orthorhombic YBC (space group Cmcm) by DFT-HSE06 -> calculated VBM–CBM gap 0.00 eV
Ni5PdSbTe2 (space group I4mm) by DFT-r2SCAN -> G 35 GPa, E 94 GPa
tetragonal MgNiRh2B (space group P4/mbm) by DFT-r2SCAN -> theoretical density 8.24 g/cm3, energy relative to competing phases 16 meV per atom, cohesive energy Ec 5.15 eV per atom, total DOS at the Fermi energy 0.41 per eV per atom
rhombohedral FeCrF6 (space group R-3) by DFT-PBE -> net magnetization 0.25 μB/atom